Calculated properties

- cubic GaSb (F-43m, #216), undissociated 60° dislocation, Burgers vector 1/2⟨110⟩, line along ⟨110⟩, glide plane (111), core structure: glide set, with a 5/7 ring and a single period, dipole array with cores 21 Å apart: dielectric-dependent r2SCAN hybrid on r2SCAN geometries (remark: the same calculation in HSE06 missed its lab check) highest occupied level relative to the bulk VBM, over both cores (bulk band gap 0.7 eV) 0.13 eV, lowest unoccupied level relative to the bulk VBM (over both cores, bulk band gap 0.7 eV) 0.48 eV
- cubic Si (Fd-3m, #227), Shockley partial of 90° character, Burgers vector 1/6⟨112⟩, line along ⟨110⟩, glide plane (111), core structure: glide set, with the double-period reconstruction, dipole array with cores 19 Å apart: dielectric-dependent r2SCAN hybrid on r2SCAN geometries (remark: the same calculation in HSE06 missed its lab check) energy of the highest occupied state above the bulk valence band maximum, for a bulk band gap of 1.14 eV 0.08 eV, lowest unoccupied level relative to the bulk VBM (bulk band gap 1.14 eV) 0.96 eV